Computed values

Crystal  Symmetry  System  Functional  Remark  Result
reaction AlH3(N(CH3)3)* → AlH2(N(CH3)3)* + H* on Al/Rh-terminated RhAl(110) precovered with 11.9 F per nm²  -  1.01 nm² cell  harmonic transition-state theory on r2SCAN+rVV10//rev-vdW-DF2  the same calculation in rev-vdW-DF2 missed its lab check on clean surfaces' barriers; the layer has a lower arrangement that the search missed; the saddle has no imaginary mode on a rigid slab; the surface itself rearranges; counts from the reactant's rearranged layer; may include a further rebuilding of the surface; any barrier to entering the layer is left out; the saddle is mainly another motion than the bond's breaking; may be too fast, as any rise to the separated fragments isn't counted  log10(reaction probability per collision from the gas) at 300 °C, site blocking by the layer ignored 0.0
In-Ga-Zn oxide (amorphous, 2:1:1 metal atomic ratio)  -  In atom (bonded to 5 O; 3.98 Å from the defect) at an O vacancy (charge 0; the missing O was bonded to 1 In, 2 Ga and 1 Zn; nearest metals Ga at 1.6 Å, Ga at 1.6 Å, In at 2.2 Å, Zn at 2.4 Å and In at 3.7 Å)  LAK on r2SCAN geometries  such values missed their lab check, which had only other elements; a learned potential made the glass  ¹¹⁵In NQCC (C_Q) -213 MHz
single interstitial Zn atom in a-Ru80P20  -  relaxed from the largest voids, mean over sites  RPBE on r2SCAN geometries  not checked against measurements; a learned potential made the glass  solution energy with bulk zinc as the reference state 0.55 eV
beta-ZrF4 (-111)  -  top Zr atom (originally bonded to 6 F) carrying 2 I (the surface has 2 F fewer), 1.80 nm² cell  r2SCAN+rVV10  -  Bader charge on Zr 2.59 e; Q_Bader(ligands, total) -0.94 e; Zr atom outward displacement 0.16 Å; d_min(Zr–surface) 2.06 Å; number of remaining Zr–surface bonds 4
hydrogen-terminated silicon (110) with one Si-H bond per top-layer atom  -  etch step (*Si)SiH3 + *Si-H → *Si-*Si + SiH4(g) (SiH4 leaving, with a neighbour's H; once the site has reacted with 2 H2), 1.25 nm² cell  r2SCAN+rVV10  its k-points omit Γ, so the gap may be too wide; may include the relief of strain in an etched pit  highest occupied orbital energy ε_HOMO of the slab relative to E_vac (post-step, any volatile product removed) -5.33 eV; lowest unoccupied orbital energy ε_LUMO of the slab relative to E_vac (post-step, any volatile product removed) -3.47 eV
hydroxylated wurtzite ZnO(10-10) with 3.0 terminal OH, 3.0 bridging OH and 3.0 H2O per nm²  -  reacted Hf(NMe2)4 (turned into C8H25HfN4 (with H from the slab, on O)), coverage 0.75 per nm²  r2SCAN on r2SCAN+rVV10 geometries  other products may be lower  vacuum level with the adsorbate relative to that of the adsorbate-free surface -0.30 eV
SiO2/GaN (polar faces)  -  Ga atom (bonded to 2 N at 1.95 to 1.98 Å and 1 Si at 2.44 Å; 2.3 Å from the defect's centre; 0.3 Å into the GaN from the interface at the Ga face (0001) of GaN) at an N vacancy (charge +1; 1.3 Å into the GaN from the interface at the Ga face (0001) of GaN) in a stack  r2SCAN ΔSCF on HSE06 geometries  atoms' shifts narrowly missed their lab check; one small model of the interface; atoms move off their sites  EB(Ga 2p, with defect) − EB(Ga 2p, same atom without defect) 0.96 eV
α-quartz SiO2(0001) with 9.7 geminal silanols per nm²  -  one impact of a neutral 25 eV Ar atom, incident along the normal, on a line that passes 1.53 Å from O at the top and 1.77 Å from H 0.1 Å below the top, slab at 0 K, at the moment of the greatest force on the projectile  r2SCAN molecular dynamics  one trajectory, not a mean  force acting on the projectile 20.3 eV/Å; distance between the projectile and the nearest O atom 1.75 Å; projectile depth below the topmost host atom (negative if above) 0.09 Å
the gas-phase oxidative addition WCp2 + HF → WHCp2F  -  -  ωB97X-D3(BJ)  -  first reactant's Hirshfeld charge on tungsten 0.20 e; reacting F-H bond distance in reactant 2 0.93 Å; F-H Mayer BO (reacting bond, reactant 2) 0.97; q(F) (Hirshfeld, second reactant) -0.22 e
reaction Si2H6* → SiH3SiH2* + H* on Si-terminated CoSi2(111) precovered with 4.0 (Cp) per nm²  -  1.49 nm² cell  harmonic transition-state theory on RPBE//rev-vdW-DF2  the layer has a lower arrangement that the search missed; the reactant is unbound in this method, so this means little  log₁₀ of the forward rate constant kf (s⁻¹) at 200 °C -7.0; log₁₀ of the forward rate constant kf (s⁻¹) at 300 °C -3.8; log₁₀ of the forward rate constant kf (s⁻¹) at 400 °C -1.5
bare monoclinic HfO2(001)  -  ordered monolayer of the thiol C7H8S (R-SH → RS* + H*, R = benzyl, H* on a surface anion), 3.79 molecules per nm², 2 per cell  rev-vdW-DF2  this kind of calculation missed its lab check; such changes were mostly too negative; the surface may rebuild to a lower form  work function change upon coating (vacuum level shift, no band bending) -1.25 eV
glassy GeSe  -  reaction Ge-Se + NH3 → Ge-NH2 + H-Se of one molecule with one Ge-Se bond, at one 2.5 Å bond picked for a low transition state, with the attacked Ge bonded to 2 Se, and the leaving Se to 2 Ge at an angle of 93° to the bond  r2SCAN+rVV10  a learned potential made the glass  zero-point energy correction to the pre-reaction complex energy (relative to the free gas and the empty glass) 0.12 eV
cubic InP  F-43m, no. 216  P–P complex (PIn–PIn), charge +1, spin 1/2, about C1 symmetry, nucleus: P with 4 In at 2.56 to 2.59 Å, 4.21 Å from the atom with the most spin  PBEsol on HSE06 geometries  this charge is never the stable one  N↑ − N↓ in the atom's Voronoi cell 0.031 electrons
aqueous conversion of [Ce(C2O4)(OH)(H2O)5]⁺ (square antiprismatic, singlet, ligand bound by 2 carboxyl O) to [Ce(C2O4)(OH)(H2O)4]⁺ (pentagonal bipyramidal, singlet, ligand bound by 2 carboxyl O)  -  balanced by liquid water; ligand, in any protonation state: oxalate  ωB97M-V/SMD//B3LYP-D4 with 12 explicit outer waters and a learned potential's vibrations  not checked against measurements; unsure by about 10 kJ/mol  Gibbs energy change under standard-state conditions at 25 °C 23.0 kJ/mol
bare (110)-oriented tungsten surface  -  C atom (bonded to H, 2 C and Ru; one of 2 alike) of intact adsorbed tricarbonyl(1,3-cyclohexadiene)ruthenium, coverage 0.88 per nm²  PBEsol ΔSCF on r2SCAN+rVV10 geometries  its lab check passed, but had no case like this; partly dissociated, with a bond stretched by over 18%  C 1s binding energy (referenced to the Fermi level, calibrated to one measured line) 284.30 eV
gas-phase SiF3(hmds) → SiF3 + hmds  -  hmds: bis(trimethylsilyl)amido  B2GP-PLYP-D3(BJ)//ωB97X-D3(BJ)  not checked against measurements  D_0 5.41 eV
Si2N2O  Cmc21  C on N's site next to N on O's site, charge +1, spin 1/2, about C1 symmetry, nucleus: Si with 4 N at 1.69 to 1.87 Å, 1.87 Å from the atom with the most spin  PBEsol on HSE06 geometries  the isotropic part lacks core polarization  isotropic HFCC of ²⁹Si 11.4 MHz; ²⁹Si anisotropic HFCC A_aniso (A∥ = A_iso + 2A_aniso) -0.64 MHz
monoclinic Ga2O3  -  Ba at the Ga position (BaGa), tetrahedral Ga site, charge -1, no free-carrier scattering, 1e20 defects/cm³  HSE06 (partly with r2SCAN force constants) + T-matrix and Boltzmann transport  the same calculation in r2SCAN missed its lab check on dopants that give free carriers; the defect's scattering is probably a little low  ⟨τph-def⁻¹⟩ at 1.5 THz (IFC perturbation only) 31 ns⁻¹; ⟨τph-def⁻¹⟩ at 2 THz (IFC perturbation only) 250 ns⁻¹; ⟨τph-def⁻¹⟩ at 3 THz (IFC perturbation only) 180 ns⁻¹; ⟨τph-def⁻¹⟩ at 4 THz (IFC perturbation only) 170 ns⁻¹; ⟨τph-def⁻¹⟩ at 6 THz (IFC perturbation only) 120 ns⁻¹
interface-adjacent H interstitial in the Al2O3/Al0.25Ga0.75N(0001) heterostructure  -  2.4 Å into the Al0.25Ga0.75N from interface 2, the N face, (000-1), of Al0.25Ga0.75N against Al2O3, bonded to 1 N at charge +1, bonded to 2 Al + 1 Ga at charge -1  HSE06  one site in one model; a metastable level; this method missed its lab check; includes rebonding  optical (vertical) defect level for charge 0 → -1, referenced to the valence band edge of Al0.25Ga0.75N 3.25 eV; energy gained by relaxing the defect in charge state -1 from the geometry of charge state 0 1.34 eV; optical (vertical) defect level for charge -1 → 0, referenced to the valence band edge of Al0.25Ga0.75N 0.80 eV; energy gained by relaxing the defect in charge state 0 from the geometry of charge state -1 1.10 eV; mass-weighted displacement ΔQ between charge states 0 and -1 1.9 amu^½ Å
clean C54-TiSi2(001)  -  W atom (in Cl3W; bonded to 3 Cl, and to 2 Si and 2 Ti of the surface) of reacted WCl6 (split into Cl3W (on Si and Ti) and 3 × Cl (on Ti)), coverage 0.64 per nm²  PBEsol ΔSCF on r2SCAN+rVV10 geometries  not checked against measurements; the thin slab distorts; the surface is metastable, as it has a lower form; other products may be lower; less sure for a transition metal in a compound  work-function-corrected W 4f7/2 binding energy shift vs. W with 6 bonded Cl neighbours in WCl6 vapour (Φ of the adsorbate-free surface added) -7.39 eV
A-type La2O3  -  Hf–vacancy complex (HfLa–VO), charge 0, spin 1/2, on the O site with 4 La at a mean 2.39 Å, about Cs symmetry, nucleus: La with 7 O at 2.37 to 2.88 Å, 3.75 Å from the atom with the most spin, mean of 2 alike  DD-PBE0 on HSE06 geometries  this charge is never the stable one  N↑ − N↓ in the atom's Voronoi cell 0.038 electrons
amorphous In-Ga-Zn oxide (In:Ga:Zn = 1:3:6)  -  O atom (bonded to 2 Ga and 1 Zn at 1.83 to 2.07 Å), defect-free, quenched sample 6  HSE06 on r2SCAN geometries  such values missed their lab check; a learned potential made the glass  ¹⁷O NMR quadrupolar coupling parameter C_Q 6.04 MHz
MoSi2  I4/mmm  Rh migration by the vacancy mechanism, starting from Rh on Si's site and a vacancy of Si, whose lowest pair has Rh moved to Mo's site  r2SCAN  -  Bader charge on Rh in the most stable configuration -1.05 e; μ(Rh) in the lowest-energy state 0 μB; relaxation volume in the lowest-energy state -0.8 Å^3; nearest rhodium-silicon separation in the lowest-energy state 2.40 Å; nearest rhodium-molybdenum separation in the lowest-energy state 2.62 Å
amorphous Ga-Zn-O with Ga:Zn = 1:1  -  O atom (bonded to 1 Ga and 2 Zn; 2.82 Å from the defect) at an O vacancy holding two H (charge 0; as two H on metals; the missing O was bonded to 2 Ga and 1 Zn; nearest metals Ga at 1.7 Å, Ga at 2.9 Å, Ga at 3.1 Å, Zn at 3.6 Å and Ga at 3.7 Å)  HSE06 on r2SCAN geometries  such values missed their lab check; a learned potential made the glass; includes a lasting rearrangement of the glass  ¹⁷O NMR quadrupolar coupling parameter C_Q 5.44 MHz